DFT results

DFT (r2SCAN) gives Hf1 Li8 O6 (space group R-3, rhombohedral) a cohesive energy with SOC of 4.78 eV/atom.
DFT (r2SCAN) predicts that Cl1 O4 S1 Sc1 (space group P4/nmm, tetragonal) has a V_zz at the Sc nucleus of 4.65 ×10²¹ V/m², a η_Q(Sc) of 0.00, a size of the Sc NMR quadrupolar coupling C_Q of 24.8 MHz, a max. NQR freq. (Sc) of 5.31 MHz, a V_zz at the S nucleus of 1.26 ×10²¹ V/m² and a η_Q(S) of 0.00.
DFT (r2SCAN) gives La5PtZn2 (space group Pbam) a real permittivity ε′ at 633 nm of -9.7 and an imaginary part of the dielectric function at 633 nm of 22.
DFT (r2SCAN) predicts that Al3 Hf1 Ni1 Pt2 Zr2 (space group Amm2, orthorhombic) has a modulus of rigidity (G) of 80.2 GPa, an elastic modulus (E) of 207 GPa, a Poisson's ratio (μ) of 0.29, a volumetric mass density of 9.66 g/cm³, a K of 164 GPa and an A^U of 0.56.
DFT (r2SCAN) predicts that Mg4Au2Ga3 (space group P-1) has an imaginary part of the interband dielectric function at 3 eV of 11 and an imaginary part of the interband dielectric function at 5 eV of 2.7.
DFT (r2SCAN) gives Hf1 Nb1 Pd1 (space group P4/nmm, tetragonal) an ω_p of 4.27 eV, a v_F,rms of 4.27 ×10⁵ m/s, a ρλ of 12.4 ×10⁻¹⁶ Ω m², a min. plasma freq. of 4.07 eV, a Drude plasma energy (maximum over directions) of 4.36 eV and a product of resistivity and electron mean free path along the most favourable axis of 11.5 ×10⁻¹⁶ Ω m².
DFT (r2SCAN) predicts that Al1 Cu3 Zn2 (space group Cmmm, orthorhombic) has a first-neighbor distance r(Cu–Al) of 2.53 angstrom and a first-neighbor distance r(Cu–Zn) of 2.54 angstrom.
DFT (r2SCAN) gives Ag1 Ba1 Pd1 Sr1 (space group Amm2, orthorhombic) a bulk modulus B_0 of 32 GPa.
r2SCAN+U gives Ba2 Co4 Nd2 O11 (space group P2/m, monoclinic) a total moment (4f moments not included) of 0.00 μB per formula unit.
DFT (r2SCAN) predicts that Ba1 Ga1 Li1 O3 (space group Cmcm, orthorhombic) has an energy spacing of the two uppermost valence bands of 0.00 eV.
r2SCAN+U predicts that Ba2FeCmO6 (space group Fm-3m, cubic) has a mean imaginary part of the interband dielectric function from 800 to 2500 nm of 7.7.
hybrid DFT (HSE06) gives K4 Np3 O12 Tl1 (space group Im-3m, cubic) a calculated band-gap energy of 0.31 eV.
DFT (r2SCAN) gives F3 O4 P1 Sn3 (space group R3, rhombohedral) a C11 of 32.3 GPa, a C12 of 6.4 GPa, a C13 of 7.3 GPa, a C33 of 62.1 GPa, a C44 of 15.1 GPa and a C14 of 5.0 GPa.
DFT (r2SCAN) predicts that B6 Co21 Sc2 (space group Fm-3m, cubic) has an avg. Bader charge (Sc) of 1.53 e, an avg. Bader charge (Co) of 0.01 e and an avg. Bader charge (B) of -0.56 e.
DFT (r2SCAN) predicts that La8CoNiIr2 (space group Cmmm) has an ω_p of 2.57 eV, a v_F,rms of 3.35 ×10⁵ m/s, a ρλ of 26.5 ×10⁻¹⁶ Ω m², a min. plasma freq. of 2.17 eV, a Drude plasma energy (maximum over directions) of 2.94 eV and a product of resistivity and electron mean free path along the most favourable axis of 21.5 ×10⁻¹⁶ Ω m².
r2SCAN+U predicts that Br6 K1 Pu1 V1 (space group P-31c, trigonal) has a K 3p orbital occupancy per atom of 6.0, a barycentre of the filled part of the K 3p band referenced to the valence band edge E_v of -13.33 eV, a Pu 6d orbital occupancy per atom of 1.8, a Pu 5f orbital occupancy per atom of 5.3, a barycentre of the filled part of the Pu 5f band referenced to the valence band edge E_v of -1.11 eV and a V 3d orbital occupancy per atom of 3.6.